{"formula": "gaseous CClBr3", "case": "name: tribromochloromethane", "xc": "PBE0-D3(BJ)//ωB97X-D3(BJ)", "vertical ionization potential [eV]": 10.03}
{"formula": "RuF₃⁻ + NH₂ channel of dissociative attachment to RuF₃(NH₂) in the gas phase", "xc": "r2SCAN-D4//ωB97X-D3(BJ)", "remark": "not checked against measurements; a ground state's spin is unsure", "thermochemical threshold at 0 K [eV]": 0.08}
{"formula": "amorphous In-Ga-Zn oxide (In:Ga:Zn = 2:1:2)", "case": "Ga atom (bonded to 5 O; 2.96 Å from the defect) at an O vacancy holding one H (charge -1; as H on metal; the missing O was bonded to 2 In and 2 Zn; nearest metals Zn at 2.0 Å, In at 2.1 Å, In at 2.3 Å, Zn at 2.4 Å and Ga at 2.7 Å)", "xc": "r2SCAN meta-GGA", "remark": "such values missed their lab check; a learned potential made the glass; it may ionize in a larger cell; metals trap two of the electrons, and in HSE06 such forms are almost never as stable as charge +1", "⁷¹Ga quadrupole coupling constant (C_Q) [MHz]": 11.8, "EFG asymmetry parameter η": 0.57}
{"formula": "reaction cyclo[CCCHCHCHCH]* → CHCHCHCHCC* on Mo/N-terminated β-Mo2N(001)", "xc": "RPBE//rev-vdW-DF2", "remark": "not checked against measurements", "surface reaction energy ΔE, each adsorbate in its own cell [eV]": 0.61}
{"formula": "bare Ru(0001)", "case": "reaction Ta(NMe2)5 → C10H29N5Ta* + H* (by C-H scission; Ta(NMe2)5 = pentakis(dimethylamido)tantalum) at a full inhibitor layer of (dimethylamino)trimethylsilane (bound by SiMe3(NMe2) → SiC5H14N* + ½ H2; 1.9 per nm²), less one molecule per cell,, 1.57 nm² cell, gas at 10 Pa", "xc": "transition-state theory on r2SCAN+rVV10", "remark": "not checked against measurements; assumes that the H is carried off; with estimated vibrations", "log10 of the net rate per site in s⁻¹ at 150 °C, for this reaction in the absence of competing ones": 2.3, "log10 of the net rate per site in s⁻¹ at 250 °C, for this reaction in the absence of competing ones": 1.2, "log10 of the net rate per site in s⁻¹ at 350 °C, for this reaction in the absence of competing ones": 0.0}
{"formula": "clean Ag(111)", "case": "ordered monolayer of the phosphonic acid C8H19O3P (R-PO(OH)2 → RPO3H* + ½ H2, R = octyl), coverage 4.63 molecules nm⁻², 1 per surface cell", "xc": "rev-vdW-DF2", "no. of gauche bonds in tails [per cell]": 0, "average number of bonds to the surface [per molecule]": 2, "bond length ⟨r(O_mol–Ag_surf)⟩ [Å]": 2.25}
{"formula": "zinc-blende BP", "sg": "F-43m", "case": "Mo on B's site", "xc": "HSE06 hybrid DFT", "d_NN(Mo–P) at q = -1 [Å]": 2.17, "Mo dopant offset from the lattice site at q = -1 [Å]": 0.02}
{"formula": "gas-phase dissociative electron attachment e⁻ + AlMeBr → AlMe + Br⁻", "xc": "ωB97M-V//ωB97X-D3(BJ)", "remark": "not checked against measurements", "thermochemical threshold at 0 K [eV]": -0.48}
{"formula": "zinc blende AlN doped with 66.7% Ga on the cation sites", "case": "stress-free, Ga₃₂Al₁₆N₄₈ SQS supercell, one configuration", "xc": "r2SCAN+rVV10", "CN_eff(Al)": 4.0, "average first-shell bond length of Al [Å]": 1.891, "CN_eff(Ga)": 4.0, "average first-shell bond length of Ga [Å]": 1.944, "CN_eff(N)": 4.0, "average first-shell bond length of N [Å]": 1.924}
{"formula": "the gas-phase dissociation SiH2(OtBu) → SiH(OtBu) + H", "xc": "B2GP-PLYP-D3(BJ)//ωB97X-D3(BJ)", "remark": "not checked against measurements", "ΔE_diss(0 K) [eV]": 2.33}
{"formula": "GeLiRh₂", "sg": "Fm-3m, cubic", "xc": "PBEsol + Boltzmann transport with electron-phonon scattering", "remark": "the same calculation in r2SCAN missed its lab check", "phonon contribution to the electrical resistivity at 295 K [micro-ohm cm]": 3.36, "λ_mfp at 295 K, from ρλ/ρ_e-ph [nm]": 32.5}
{"formula": "gas-phase reaction [BaH2]2 → 2 BaH2", "xc": "a collision-limit estimate on r2SCAN-D4//PBE0-D3(BJ)", "remark": "not checked against measurements", "maximum possible log10 k∞ at 200 °C, k∞ in s⁻¹": -7.4, "maximum possible log10 k∞ at 300 °C, k∞ in s⁻¹": -2.9, "maximum possible log10 k∞ at 400 °C, k∞ in s⁻¹": 0.3}